SrHfO3 (perovskite, 8 f.u.) with 1 Sc-for-Hf and 1 Nb-for-Hf substitutions, lowest arrangement found, stress-free, space group P-1, pseudocubic axes a ≤ b ≤ c, single domain at 0 K and fixed strain by DFT (PBEsol) (remark: the same calculation in r2SCAN+rVV10 missed its lab check) => lowest principal static permittivity 33.2, middle principal static permittivity 34.7, highest principal static permittivity 39.5
rutile-phase TiO2 containing 1 Al and 1 Ta in place of Ti atoms per 16 formula units, lowest arrangement found, stress-free, space group Fmmm, the ideal rutile cell's axes a ≤ b, single domain at 0 K and fixed strain by r2SCAN+rVV10 with PBEsol's Born charges and ε∞ (remark: this method missed its lab check; functionals disagree over twofold along one direction; undoped rutile TiO2 comes out much too soft) => lowest principal static permittivity 181, middle principal static permittivity 215, highest principal static permittivity 259
anatase TiO2 co-doped with 1 Al on Ti and 1 Cl on O sites per 8 formula units, lowest arrangement found, stress-free, space group P1, the ideal anatase cell's axes a ≤ b, single domain at 0 K and fixed strain by r2SCAN+rVV10 with PBEsol's Born charges and ε∞ (remark: this method missed its lab check; the cell is polar, so this may be a frozen ferroelectric's response) => lowest principal static permittivity 23.1, middle principal static permittivity 39.7, highest principal static permittivity 62.5
Ruddlesden-Popper Ca2ZrO4, (001) film at 0% biaxial strain, space group Pbca, the ideal Ruddlesden-Popper cell's axes a ≤ b, single domain at 0 K and fixed strain by DFT (PBEsol) (remark: not checked against measurements) => lowest principal static permittivity 15.4, middle principal static permittivity 24.9, highest principal static permittivity 26.1
B1 MgO with 1 substitutional Be on the Mg sublattice per 16-formula-unit supercell, (111) film at -2% biaxial strain, space group Cm, pseudocubic axes a ≤ b ≤ c, single domain at 0 K and fixed strain by DFT (PBEsol) (remark: the same calculation in r2SCAN+rVV10 missed its lab check; r2SCAN+rVV10 misses the rise in permittivity seen in real (Be,Mg)O films) => lowest principal static permittivity 9.50, middle principal static permittivity 9.67, highest principal static permittivity 10.6
rutile cell of 8 TiO2 formula units with 2 Ti replaced with Gd and 1 O atom removed, lowest arrangement found, stress-free, space group Imm2, the ideal rutile cell's axes a ≤ b, single domain at 0 K and fixed strain by DFT (PBEsol) (remark: the same calculation in r2SCAN+rVV10 missed its lab check; its symmetry isn't settled; undoped rutile TiO2 comes out much too soft) => lowest principal static permittivity 14.2, middle principal static permittivity 49.5, highest principal static permittivity 52.9
perovskite PbSnO3, stress-free, space group R3c, pseudocubic axes a ≤ b ≤ c, single domain at 0 K and fixed strain by r2SCAN+rVV10 with PBEsol's Born charges and ε∞ (remark: not checked against measurements; the cell is polar, so this may be a frozen ferroelectric's response) => lowest principal static permittivity 56.1, middle principal static permittivity 70.6, highest principal static permittivity 71.1
SrTiO3 in the perovskite structure with 1 La and 1 Sc substituting for Sr and Ti, respectively, per 8 f.u., one quasi-random cell, stress-free, space group R3, pseudocubic axes a ≤ b ≤ c, single domain at 0 K and fixed strain by DFT (PBEsol) (remark: the same calculation in r2SCAN+rVV10 missed its lab check; a very soft mode makes the permittivity uncertain along one axis; the cell is polar, so this may be a frozen ferroelectric's response; omits the quantum motion that keeps real SrTiO3 non-polar) => lowest principal static permittivity 87.3, middle principal static permittivity 115, highest principal static permittivity 115